Calculated properties

[r2SCAN meta-GGA] Mg5ZrPd6 (Immm): absorptive part of the interband relative permittivity at 0.5 eV = 83, absorptive part of the interband relative permittivity at 0.75 eV = 65, absorptive part of the interband relative permittivity at 1 eV = 38, absorptive part of the interband relative permittivity at 1.25 eV = 30, absorptive part of the interband relative permittivity at 1.5 eV = 20, absorptive part of the interband relative permittivity at 2 eV = 14
[r2SCAN meta-GGA] Sr3Ga11 (Immm): absorptive part of the interband relative permittivity at 0.5 eV = 103, absorptive part of the interband relative permittivity at 0.75 eV = 56, absorptive part of the interband relative permittivity at 1 eV = 40, absorptive part of the interband relative permittivity at 1.25 eV = 29, absorptive part of the interband relative permittivity at 1.5 eV = 26, absorptive part of the interband relative permittivity at 2 eV = 25
[r2SCAN meta-GGA] NiIrCu2 (P4mm): absorptive part of the interband relative permittivity at 0.5 eV = 86, absorptive part of the interband relative permittivity at 0.75 eV = 89, absorptive part of the interband relative permittivity at 1 eV = 68, absorptive part of the interband relative permittivity at 1.25 eV = 56, absorptive part of the interband relative permittivity at 1.5 eV = 41, absorptive part of the interband relative permittivity at 2 eV = 23
[r2SCAN meta-GGA] BaCuZn2 (R-3m): absorptive part of the interband relative permittivity at 3 eV = 5.0, absorptive part of the interband relative permittivity at 5 eV = 4.0
[r2SCAN meta-GGA] Ca6Au5Ge (Cmmm): absorptive part of the interband relative permittivity at 3 eV = 5.5, absorptive part of the interband relative permittivity at 5 eV = 4.9
[r2SCAN meta-GGA] LaVSi (P4/nmm): absorptive part of the interband relative permittivity at 3 eV = 17, absorptive part of the interband relative permittivity at 5 eV = 7.4
[r2SCAN meta-GGA] LaYMg2 (P4/mmm): absorptive part of the interband relative permittivity at 0.5 eV = 54, absorptive part of the interband relative permittivity at 0.75 eV = 35, absorptive part of the interband relative permittivity at 1 eV = 37, absorptive part of the interband relative permittivity at 1.25 eV = 30, absorptive part of the interband relative permittivity at 1.5 eV = 28, absorptive part of the interband relative permittivity at 2 eV = 17
[r2SCAN meta-GGA] VMo4Ir5 (P4/mmm): absorptive part of the interband relative permittivity at 0.5 eV = 44, absorptive part of the interband relative permittivity at 0.75 eV = 37, absorptive part of the interband relative permittivity at 1 eV = 41, absorptive part of the interband relative permittivity at 1.25 eV = 36, absorptive part of the interband relative permittivity at 1.5 eV = 36, absorptive part of the interband relative permittivity at 2 eV = 34
[r2SCAN+rVV10] Pd2SnTe3 (P-3m1): absorptive part of the interband relative permittivity at 3 eV = 9.8, absorptive part of the interband relative permittivity at 5 eV = 4.1
[r2SCAN meta-GGA] ordered Ta0.5Nb0.5Cr2 (F-43m): absorptive part of the interband relative permittivity at 3 eV = 20, absorptive part of the interband relative permittivity at 5 eV = 15
[r2SCAN meta-GGA] Ti2Rh2Zn3 (C2/m): absorptive part of the interband relative permittivity at 0.5 eV = 53, absorptive part of the interband relative permittivity at 0.75 eV = 38, absorptive part of the interband relative permittivity at 1 eV = 32, absorptive part of the interband relative permittivity at 1.25 eV = 25, absorptive part of the interband relative permittivity at 1.5 eV = 25, absorptive part of the interband relative permittivity at 2 eV = 23
[r2SCAN meta-GGA] Zr4PtN2 (Cmcm): absorptive part of the interband relative permittivity at 3 eV = 10, absorptive part of the interband relative permittivity at 5 eV = 9.1